## lutetium oxybromide (LuOBr) (space group R3̄m, no. 166), atomically thin sheet, N = 2 layers
r²SCAN+D3(BJ) results
average electron effective mass: 0.88 m₀

## ScBi₂S₄Cl (space group C2/m, no. 12), (010) surface plane, film 7.8 angstroms in thickness
r²SCAN+D3(BJ)-ATM results
ionization energy: 6.55 eV

## SrYAuSe₃ (space group P2₁/m, no. 11)
HSE06 results
mean Se–neighbor distance (5 nearest neighbors): 2.938 Å

## Sr₂GaGeN (space group P2₁/m, no. 11)
r2SCAN results
compression modulus: 53 GPa

## CsCl-type LiTl, (110) surface plane, film 12.1 angstroms in thickness
mBEEF results
remark: doubtful
electronic DOS in a window of about ±0.2 eV centered on the Fermi energy: 0.356 states/eV per atom

## nickel trifluoride (NiF₃) (space group R3̄, no. 148), (112̄0) surface plane, film 12.0 angstroms in thickness
r2SCAN results
magnetization M: 0.25 μB/atom

## MnIr5 (space group Cmmm)
PBEsol results
V/N: 13.6 Å³/atom

## CoPt4 (space group I4/m), (110) surface, 12.9 Å film
HSE06 results
remark: doubtful: it includes the strain energy of another functional's geometry
E_surf: 2.25 J/m^2